Calculated properties

DFT-LDA predicts that CsHg2 in Imma has a density of states within about 0.2 eV of the Fermi energy of 0.676 states/eV per atom. PET-MAD-S 1.6 (machine-learned potential) predicts that Cd₃Hg₃Se₂Te₄ in No. 8 has a bulk modulus B0 of 41 GPa. hybrid DFT (HSE06) gives Ti₃Au₂Ga in No. 123 an atomic volume of 16.3 Å³ per atom. DFT (PBEsol) predicts that SrSbBiO₆ in No. 149 (+3% uniaxial strain parallel to [112̄0]) has a lowest zone-center optical phonon frequency (negative if imaginary) of 105.2 cm^-1, an average electronic part of the relative permittivity of 4.104 and a direction-averaged n(0) of 2.026. DFT-LDA gives TaPt in P4/nmm a stiffness matrix element C13 of 201.7 GPa, a stiffness matrix element C33 of 395.7 GPa, a stiffness matrix element C44 of 137.8 GPa and a Poisson's ratio νH in the Hill approximation of 0.349. GFN1-xTB (tight binding) predicts that InGa₂P₃ in No. 119 (under biaxial strain of +2.4% in the (001) plane, other dimensions fixed) (remark: without LO-TO splitting) has a highest-frequency Γ mode without LO–TO splitting of 323 cm^-1. DFT (PBEsol) gives NiBiIn₄ in No. 123 a density of states within about 0.4 eV of the Fermi energy of 0.484 states/eV per atom. DFT (r2SCAN) predicts that Ca3N2 in R-3c has a static dielectric constant ε0 of 15.5. QSGW gives B2NP in R3m (+4.5% biaxial strain in the (10-10) plane, other dimensions held) a calculated smallest direct gap of 1.975 eV. r2SCAN+D3(BJ) gives InSbSeTe₂ in No. 12 (+2% uniaxial strain parallel to [010]) a lowest zone-center optical phonon frequency (negative if imaginary) of 38.91 cm^-1. HISS gives ZrSc in No. 51 (superlattice period 1 + 1) a calculated VBM–CBM gap of 0.00 eV. r2SCAN+SOC predicts that Cs₃Ag₂Cl₂Br₃ in No. 139 (-2% uniaxial strain parallel to [110]) has an atomic volume of 37.0 Å³ per atom. DFT (r2SCAN) predicts that ordered V₂In₀.₅Ga₀.₅ in No. 12 (remark: without LO-TO splitting) has a highest-frequency Γ mode without LO–TO splitting of 305 cm^-1. rVV10 predicts that KGaSSe in No. 160 has a formation energy per atom of -0.85 eV per atom. PET-OMat-S (machine-learned potential) predicts that CsK₂H₆N₃ in No. 8 (remark: doubtful: the cell and its end members may not have kept one structure) has a CsH₂N–KH₂N mixing energy (Cm endmembers as reference) of 4.033 meV/atom. DFT-LDA predicts that Sc₂GeSe in No. 166 (remark: without LO-TO splitting) has a highest-frequency Γ mode without LO–TO splitting of 269 cm^-1.